DFT results

We ran DFT-r2SCAN on RuPtGa₂ (space group P4/mmm, No. 123) and found that its ab-plane ρ × λ is 16.30 10⁻¹⁶ Ω m² and its ρλ along the c-axis is 15.14 10⁻¹⁶ Ω m².
We ran PET-MAD-S 1.6 (machine-learned potential) on HgZn₃S₂Se₂ (space group Pm, No. 6) (remark: without LO-TO splitting) and found that its highest phonon wavenumber at q = 0 (without LO–TO splitting) is 315 cm-1.
When Ir₃Sn₂Pb (space group R32, No. 155) is calculated with DFT-r2SCAN, the unit-cell edge length a is 6.989 Å, the cell parameter along the c axis is 16.98 Å, the density is 14.17 g/cc and the average nearest-neighbor distance is 2.694 Å.
When TiSnS2Te2 (space group P3m1) is calculated with rVV10, the C33 is 30.20 GPa, the C44 is 4.39 GPa and the polycrystalline Poisson's ratio ν (Hill average) is 0.358.
When Ge3S5Se (space group Cm) (+3% biaxial strain in the (001) plane, other dimensions held) is calculated with r²SCAN+rVV10, the lowest zone-centre optic mode frequency (negative when imaginary) is 76.14 cm-1.
When CsScCdF₆ (space group P312, No. 149) is calculated with DFT (LDA), the atomic volume is 18.8 Å^3/atom.
When TiNbMoAl (space group P4mm, No. 99) is calculated with DFT-PBEsol (remark: without LO-TO splitting), the highest phonon wavenumber at q = 0 (without LO–TO splitting) is 312 cm-1.
We ran DFT-r2SCAN on YNbO4 (space group C2/m) and found that its lowest zone-centre optic mode frequency (negative when imaginary) is -47.99 cm-1, its average high-frequency dielectric constant is 3.978 and its n_avg (long-wavelength limit, mean over directions) is 1.994.
When Ti2NiSi2 (space group P4/mbm) is calculated with PET-OMat-S (machine-learned potential) (remark: without LO-TO splitting), the highest phonon wavenumber at q = 0 (without LO–TO splitting) is 468 cm-1.
When CdZn3SiO6 (space group R3m) is calculated with DFT-r2SCAN, the reciprocal of the direction-averaged inverse hole effective mass is 0.731 m_0.
When Cu₂InAlO₄ (space group C2/m, No. 12) is calculated with PET-OMAD-S (machine-learned potential), the arithmetic mean of the Voigt and Reuss shear moduli is 54.23 GPa, the Young's modulus (Voigt–Reuss–Hill average) is 145.4 GPa, the polycrystalline Poisson's ratio ν (Hill average) is 0.341, the longitudinal wave velocity of the polycrystalline aggregate is 6.186 km/s, the polycrystalline transverse sound velocity is 3.039 km/s and the Debye temperature from elastic constants is 446.7 K.
When Hf₄Mo (space group I4/m, No. 87) is calculated with DFT-PBEsol, the compression modulus is 118 GPa.
We ran PET-OMAD-S (machine-learned potential) on Ti3Ta6Mo2W (space group Immm) and found that its polycrystalline transverse sound velocity is 1.803 km/s and its Debye temperature from elastic constants is 236.9 K.
When MgIn₂O₄ (magnesium indium oxide) (space group Cmcm, No. 63) is calculated with DFT-r2SCAN, the formation enthalpy is -2.03 eV per atom.
When B₃Sb₂P (space group Cmc2₁, No. 36) is calculated with PET-OMat-S+D3(BJ) (machine-learned potential), the mixing enthalpy with respect to P63mc BP and P63mc BSb is 31.45 meV per atom.
We ran DFT-PBEsol on ScAgSn (space group P-6m2) (on the lattice of ScAgGa) and found that its electronic density of states near the Fermi level (within about 0.2 eV) is 0.538 states/eV per atom, its Fermi velocity averaged over the Fermi surface is 4.841 10⁵ m/s, its direction-averaged Drude plasma frequency is 4.607 eV, its ab-plane unscreened plasma frequency is 3.984 eV, its ħω_p,c is 5.649 eV and its direction-averaged resistivity scaling figure of merit (ρ0λ) is 13.27 10⁻¹⁶ Ω m².
We ran DFT-PBEsol on Ag₄CuAu₃Bi₄ (space group I4̄2m, No. 121) (cell parameters taken from Ag₄CuAu₃Sb₄) (remark: without LO-TO splitting) and found that its highest phonon wavenumber at q = 0 (without LO–TO splitting) is 163 cm-1.
When InHI (space group Immm, No. 71) is calculated with DFT-HSE06, the calculated band gap is 1.94 eV.
We ran DFT-PBEsol on ordered TaAs₀.₅P₀.₅ (space group Pmc2₁, No. 26) (cell parameters taken from Mo₂AsP) and found that its electronic density of states near the Fermi level (within about 0.2 eV) is 0.251 states/eV per atom.
We ran DFT-r2SCAN on BeZnHg4Se4Te2 (space group Cm) (at 4 GPa) (remark: without LO-TO splitting) and found that its highest phonon wavenumber at q = 0 (without LO–TO splitting) is 469 cm-1.
When Sr₂CaAl (space group P4/mmm, No. 123) is calculated with DFT-PBEsol, the electronic density of states near the Fermi level (within about 0.2 eV) is 0.858 states/eV per atom, the Fermi velocity averaged over the Fermi surface is 3.098 10⁵ m/s, the arithmetic mean of the Voigt and Reuss shear moduli is 14.14 GPa, the Young's modulus (Voigt–Reuss–Hill average) is 34.56 GPa, the C11 is 40.31 GPa and the C12 is 8.22 GPa.
We ran DFT-r2SCAN on CsSiSe₃ (space group P1̄, No. 2) and found that its static k value is 8.3.
When TlOCl (thallium oxychloride) (space group Pmmn, No. 59) is calculated with r²SCAN+D3(BJ), the calculated band gap is 1.06 eV.
When Al₄BAs₃Bi₂ (space group R3m, No. 160) is calculated with PET-OMat-S (machine-learned potential), the atomic volume is 25.2 Å^3/atom.